Simulation summary

compound & case & method & remark & weakening of adsorption relative to the clean surface (positive if weaker) [eV] \\
\hline
MoCl5 adsorbed on Mo(110) precovered with 5.3 Cl per nm² & 1.12 nm² cell & rev-vdW-DF2 & this method missed its lab check on clean surfaces; the layer rearranges into a higher form than its reference, and a lower one may exist; it may split as it lands; an adsorbed state may be short-lived & 1.74 \\
H adatom on the Ru(0001) surface with an initial H areal density of 5.0 nm⁻² & slab area 1.59 × 10⁻¹⁴ cm² per cell & rev-vdW-DF2 & this method missed its lab check on clean surfaces; the clean surface's cell may differ in width & 0.04 \\
Si-precovered Rh(111) (15.9 Si per nm²) with adsorbed CH3C(O)CHC(CH2)O & slab area 1.57 × 10⁻¹⁴ cm² per cell & r2SCAN+rVV10//rev-vdW-DF2 & the same calculation in rev-vdW-DF2 missed its lab check on clean surfaces; the slab's lower magnetic state isn't used; the clean surface's cell may differ in width & -0.17 \\
MeCp-precovered Ir(111) (1.9 ligands/nm²) with adsorbed HCOO & slab area 1.61 × 10⁻¹⁴ cm² per cell & rev-vdW-DF2 & this method missed its lab check on clean surfaces; the clean surface's cell may differ in width & 0.05 \\